Calculated properties

[GGA-PBEsol] Ta7W (C2/m): density of states within about 0.2 eV of the Fermi level = 1.111 states/eV per atom
[DFT-LDA] Pd4AuCuSn2 (#47), biaxial ε∥ = -1.5%, (001) plane: density of states within about 0.2 eV of the Fermi level = 0.570 states/eV per atom, energy relative to the unstrained cell = 3.804 meV/atom, mean in-plane stress, positive in tension = -2.983 GPa
[GGA-PBEsol] Ag7Cu (P4/mmm), +2% biaxial strain in the (110) plane, other dimensions held: density of states within about 0.2 eV of the Fermi level = 0.284 states/eV per atom, energy relative to the unstrained cell = 9.238 meV/atom, mean in-plane stress, positive in tension = 4.687 GPa
[WC] Cd4Sb2S (#139): density of states within about 0.2 eV of the Fermi level = 0.406 states/eV per atom